First-principles data

PBEsol gives CSc5 (R-3m, rhombohedral) a C33 of 122.0 GPa, a C44 of 19.25 GPa, a Hill-averaged Poisson ratio of 0.291, a polycrystalline longitudinal sound velocity of 5.855 km s⁻¹, a polycrystalline shear wave velocity of 3.177 km s⁻¹ and an elastic Debye temperature θD of 384.6 K.
PBEsol gives Al4AsP2Sb (I-4, tetragonal) a C33 of 107.7 GPa, a C44 of 50.84 GPa, a highest Γ-point phonon frequency of the simulation cell of 419.9 cm-1, a Hill-averaged Poisson ratio of 0.274, a Vickers hardness (empirical model) of 5.907 GPa and a polycrystalline longitudinal sound velocity of 6.154 km s⁻¹.
PBEsol gives Cu2GeSiSr (I4mm, tetragonal) a C33 of 153.1 GPa, a C44 of 57.07 GPa, a directionally averaged bare plasma frequency of 5.855 eV, an in-plane Drude plasma frequency of 5.373 eV, a Drude plasma energy ħω_p along the c axis of 6.715 eV and a directionally averaged resistivity–mean free path product of 12.36 10⁻¹⁶ Ω m².
PBEsol gives Al3Sc2Zn (P63/mmc, hexagonal) a C33 of 169.7 GPa, a C44 of 63.40 GPa, a Hill-averaged Poisson ratio of 0.207, a polycrystalline longitudinal sound velocity of 6.908 km s⁻¹, a polycrystalline shear wave velocity of 4.198 km s⁻¹ and an elastic Debye temperature θD of 533.6 K.
PBEsol predicts that AlGaN4Sc2 (P4mm, tetragonal) has a C33 of 403.8 GPa, a C44 of 181.2 GPa, a Hill-averaged Poisson ratio of 0.212, a polycrystalline longitudinal sound velocity of 9.244 km s⁻¹, a polycrystalline shear wave velocity of 5.589 km s⁻¹ and an elastic Debye temperature θD of 850.4 K.
PBEsol gives Ba2InSiZn2 (P-6m2, hexagonal) a C33 of 60.57 GPa, a C44 of 21.38 GPa, a Hill-averaged Poisson ratio of 0.289, a polycrystalline longitudinal sound velocity of 3.536 km s⁻¹, a polycrystalline shear wave velocity of 1.925 km s⁻¹ and an elastic Debye temperature θD of 209.3 K.
PBEsol predicts that Sc2HfGa5 (I4mm) has a C33 of 170.1 GPa, a C44 of 32.59 GPa, a Hill-averaged Poisson ratio of 0.326, a polycrystalline longitudinal sound velocity of 4.489 km s⁻¹, a polycrystalline shear wave velocity of 2.280 km s⁻¹ and an elastic Debye temperature θD of 293.1 K.
PBEsol predicts that PtAgCu6 (P4/mmm) has a C33 of 217.9 GPa, a C44 of 95.62 GPa, a Hill-averaged Poisson ratio of 0.336, a polycrystalline longitudinal sound velocity of 4.765 km s⁻¹, a polycrystalline shear wave velocity of 2.368 km s⁻¹ and an elastic Debye temperature θD of 340.8 K.
PBEsol gives CaInLa2N (P4/mmm, tetragonal) a C33 of 106.4 GPa, a C44 of 44.77 GPa, a directionally averaged bare plasma frequency of 2.282 eV, an in-plane Drude plasma frequency of 2.328 eV, a directionally averaged resistivity–mean free path product of 33.05 10⁻¹⁶ Ω m² and a ρλ perpendicular to the c-axis of 32.66 10⁻¹⁶ Ω m².
PBEsol predicts that MoN6Ti5 (P4/mmm, tetragonal) has a C33 of 671.9 GPa, a C44 of 130.6 GPa, a Hill-averaged Poisson ratio of 0.263, a polycrystalline longitudinal sound velocity of 9.393 km s⁻¹, a polycrystalline shear wave velocity of 5.327 km s⁻¹ and an elastic Debye temperature θD of 836.0 K.
PBEsol gives HfIn4Ta (P4/mmm, tetragonal) a C33 of 207.1 GPa, a C44 of 29.84 GPa and a Hill-averaged Poisson ratio of 0.333.
HSE06 gives La2PSb (P4/mmm, tetragonal) a C33 of 151.8 GPa, a C44 of 28.87 GPa, a Hill-averaged Poisson ratio of 0.240, a polycrystalline longitudinal sound velocity of 4.552 km s⁻¹, a polycrystalline shear wave velocity of 2.663 km s⁻¹ and an elastic Debye temperature θD of 278.8 K.